Simulation summary

Sr2LaTa3O11 in Immm, electrons by r²SCAN + spin-orbit coupling → Seebeck coefficient at 300 K (doping 1e+18 per cm³) -589 μV/K, Seebeck coefficient at 300 K (doping 1e+19 per cm³) -393 μV/K, Seebeck coefficient at 300 K (doping 1e+20 per cm³) -214 μV/K, Seebeck coefficient at 300 K (doping 1e+21 per cm³) -79 μV/K